Calculated properties

DFT-PBEsol gives ordered Cs0.5Rb0.5Na2As0.25P0.75 (Fmm2) a V/N of 30.7 Å3/atom. HISS predicts that the neutral point defect Ca_Ag (next to 5 Ag, 3 Ca and 4 Zn) in Ca2Ag5Zn5 (Pmmm) (supercell of 24 atoms) has an electronic density of states near the Fermi level (within about 0.4 eV) of 0.347 states/eV per atom. DFT-r2SCAN gives As substituting for Pd in TaPd2 (Immm) (1 in 18) an electronic density of states near the Fermi level (within about 0.4 eV) of 0.509 states/eV per atom. DFT-r2SCAN gives TaPt2Se3Te3 (Cm) a minimum distance between any two atoms of 2.453 Å. DFT-r2SCAN predicts that the neutral point defect V_Pb (site 2 of 7) in Pb7S5SeTe (Imm2) (supercell of 28 atoms) has a theoretical widest band gap in the vicinity of the Fermi level of 0.870 eV and a theoretical HOMO-LUMO gap of 0.000 eV. DFT-r2SCAN gives a neutral Fe vacancy (next to 6 Co and 2 Ni) in Fe4Co3Ni (Pmmm) (32-atom cell) an electronic density of states near the Fermi level (within about 0.4 eV) of 0.573 states/eV per atom, a spin polarization near the Fermi level of -51.79 %, a total magnetic moment per cell of 70.19 μB and a maximum spin magnetic moment on a single atom of 3.152 μB. DFT-PBEsol gives the (110) surface of Ru2PtNiAl4 (P4/mmm) (8.5 Å film) an electronic density of states near the Fermi level (within about 0.2 eV) of 0.495 states/eV per atom. DFT-r2SCAN gives the (11-20) surface of PtAg3 (R-3m) (7.0 Å film) (remark: doubtful) an electronic density of states near the Fermi level (within about 0.2 eV) of 0.402 states/eV per atom. r2SCAN+D3(BJ)-ATM predicts that YAgS2 (100) (C2) (slab thickness = 10.0 Å) has a surface energy per unit area of 0.74 J/m^2. DFT-PBEsol gives the point defect Al_Ge (site 2 of 4) in Zr2CuGe4 (Cmcm) (x_Al = 12.5%) an electronic density of states near the Fermi level (within about 0.4 eV) of 0.340 states/eV per atom. PET-OMat-S (machine-learned potential) predicts that the point defect Au_Co (site 1 of 3) in Hf2Co5B4 (Fmmm) (substitution level 1/15) has a ΔE_sub of 2.79 eV. DFT-PBEsol gives a slab cut parallel to the (100) plane of CePd2Si2 (about 8 Å thick, with strontium in place of the outermost cerium) an average distance from each atom to its closest neighbor of 2.528 Å, a thickness t measured between outermost atomic centres of 6.550 Å and a substituent–host nearest-neighbor distance in the film of 3.287 Å. MACE-MPA-0 (machine-learned potential) predicts that AgCu5 (110) (P4/mmm) (slab thickness = 5.6 Å) has a surface energy per unit area of 1.18 J/m^2. r2SCAN+SOC gives the (100) surface of Ta6Nb (C2/m) (15.4 Å film) an electronic density of states near the Fermi level (within about 0.2 eV) of 1.245 states/eV per atom. DSH gives K5CoSeO2 (P4/mmm) a theoretical HOMO-LUMO gap of 1.641 eV and a maximum spin magnetic moment on a single atom of 2.305 μB. DFT-HSE06 predicts that TiIr5 (Cmmm) (remark: doubtful: it includes the strain energy of another functional's geometry) has a formation energy per atom of -0.54 eV/atom. DFT-HSE06 predicts that the point defect Se_Te in CsRbHgTe (F-43m) (substitution level 1/8) (remark: doubtful: it includes the strain energy of another functional's geometry) has a ΔE_sub of 0.09 eV. DFT-r2SCAN predicts that ordered Ga0.6Al0.4As0.8Sb0.2 (Cm) has a hole effective mass (harmonic mean over directions) of 0.179 m_e. DFT-PBEsol predicts that Pt4CuGa (C2/m) has a V/N of 14.2 Å3/atom. DFT-PBEsol predicts that the (010) surface of ZrVS4 (Pc) (18.1 Å film) has a workfunction of 5.16 eV. PET-MAD-S 1.6 (machine-learned potential) predicts that Mg2Rh3Ge2 (10-11) (R-3m) (slab thickness = 3.6 Å) has a surface energy per unit area of 1.54 J/m^2. HISS gives the point defect F_O (site 3 of 3) in Ba2YFe3O8 (P4/mmm) (x_F = 12.5%) (remark: not the ground state) an electronic density of states near the Fermi level (within about 0.4 eV) of 0.000 states/eV per atom, a total magnetic moment per cell of 14 μB and a maximum spin magnetic moment on a single atom of 4.212 μB. DFT-r2SCAN predicts that Rh3PtAl4 (P4/mmm) has a formation energy per atom of -1.11 eV/atom. PBEsol+DMFT gives the neutral point defect V_Fe in FePd2Ni5 (Pbam) (supercell of 32 atoms) a long-time d-shell moment in the paramagnet (maximum over sites) of 2.774 μB and a largest instantaneous d-shell magnetic moment of 2.925 μB.